{"formula": "gaseous RhBr2⁻", "case": "triplet, anion of: rhodium dibromide", "xc": "ωB97X-D3(BJ)", "Rh–Br distance (center to ligand) [Å]": 2.445, "bromine–rhodium–bromine angle [deg]": 180}
{"formula": "gaseous RhBr4⁺", "case": "singlet, cation of: rhodium tetrabromide", "xc": "ωB97X-D3(BJ)", "Rh–Br distance (center to ligand) [Å]": 2.252, "smallest Br–Rh–Br bond angle [deg]": 109, "maximum Br-Rh-Br angle [deg]": 110}
{"formula": "gaseous RhBr3", "case": "name: rhodium tribromide", "xc": "ωB97X-D3(BJ)", "remark": "a ground state's spin is unsure", "Rh–Br distance (center to ligand) [Å]": 2.288, "bromine–rhodium–bromine angle [deg]": 101}